DFT results

Rb4SeTe (P4/mmm) was studied in mBJ (remark: doubtful), where its hole mass (harmonic mean over directions) equals 3.972 m_e.
Mn3Mo (Immm) was studied in GGA-PBEsol, where its Poisson's ratio (Hill average) equals 0.360, its longitudinal speed of sound in a polycrystal equals 6.223 km/s, its transverse speed of sound in a polycrystal equals 2.908 km/s and its elastic Debye temperature equals 426.6 K.